Computed values

We ran r²SCAN ΔSCF on r²SCAN+rVV10 geometries on a C atom (bonded to 3 H and Hf) of intact adsorbed HfCp2Me2 on Mo(110)-(2×1) with 0.5 ML of O in threefold hollow sites (adsorbate coverage of 0.89 per nm²) (remark: its lab check passed, but had no case like this; at best metastable, as a reacted form is lower; the hole is probably overscreened in this small cell) and found that its core-level C 1s binding energy (from the Fermi level, calibrated to one measured line) is 283.65 eV. When the reaction O-H* + Hf(MeCp)2Me2 → O-Hf(MeCp)2Me* + CH4 (Hf(MeCp)2Me2 = dimethylbis(methylcyclopentadienyl)hafnium) on a-Al2O3 (7.2 OH/nm²) (lateral cell area: 2.22 nm²) is calculated with optB88-vdW//r²SCAN+rVV10 (remark: not checked against measurements; one patch of a glass that a learned potential made; the slab has a lower form), the reaction energy (from the separated reactants to the adsorbed products) is -3.07 eV, the reaction energy (from the separated reactants to the separated products) is -2.78 eV and the desorption energy of the gaseous product is 0.29 eV. We ran rev-vdW-DF2//r²SCAN+rVV10 on imidazole adsorbed on Si(100)-(2×1), with one Cl on each dimer atom (molecularly adsorbed at 0.85 per nm²) (remark: not checked against measurements; a bond of the surface opens) and found that its adsorption energy (negative if bound) is -0.50 eV. When a surface N atom (bonded to H and Si, and to Ru of the adsorbate; accepting an H bond from N; 0.1 Å above the adsorbate-free surface's top heavy atom) beside the adsorbed product of the step N-H* + RuCp2 → N-Ru(C5H5)* + CpH on NH2/NH-terminated β-Si3N4(0001) with 6.0 NH2 nm⁻² and 6.0 NH nm⁻² (adsorbate coverage of 0.67 per nm²) is calculated with r²SCAN+rVV10 (remark: the product may have lower forms), the bond length N-H is 1.01 Å, the bond length N-Si is 1.70 Å, the bond length N-Ru (to the adsorbate) is 1.94 Å and the hydrogen-bond length from H to its acceptor (accepted from N) is 2.38 Å.